Computed values

| Compound | System | Functional | Remark | Transition level above valence band of amorphous Si3N4 (0/-1) [eV] |
|---|---|---|---|---|
| near-interface N_O in the SiO2/Si3N4 system | at a depth of 5.2 Å in amorphous SiO2 from interface 2, 2-fold coordinated by Si | TASK | one site in one model; not converged with the cell's size; the same calculation in HSE06 missed its lab check | 0.07 |